First-principles data

Crystal & Space group & System & Method & Remark & Result \\
\hline
monoclinic Si5C3Ge2 & C2 & - & DFT (LDA) & doubtful & hole mass (harmonic mean over directions) 0.524 m_e \\
monoclinic SnGe5N8 & Pm & - & DFT (LDA) & - & mean electron mass 0.23 m_e \\
A-type Y2O3 (11-20) & - & 11.0 Å thick & r2SCAN+D3(BJ)-ATM & - & ionization energy 4.44 eV \\
HgMg4Te5 & I-4 & (100) surface, 20.4 Å film & RPBE & - & electron affinity 4.02 eV \\